Simulation summary

gaseous RuCp(SiH3)(CO)2, name: dicarbonyl(cyclopentadienyl)(silyl)ruthenium; ωB97X-D3(BJ); length of the shortest bond between central Ru and ligand C 1.868 Å; max. central atom-ligand distance d(Ru-C) 2.263 Å; Ru–Si separation 2.359 Å; ∠C–Ru–C 91 degrees; C–Ru–Cp(centroid) 131 degrees; ∠C–Ru–Si 85 degrees
gaseous Ru(CO)3(NCMe)⁺, doublet, cation of: (acetonitrile)tricarbonylruthenium; ωB97X-D3(BJ); length of the shortest bond between central Ru and ligand C 1.920 Å; max. central atom-ligand distance d(Ru-C) 1.996 Å; Ru–N separation 2.088 Å; narrowest C–Ru–C angle 90 degrees; ∠(C–Ru–C)_max 180 degrees; minimum C-Ru-N angle 90 degrees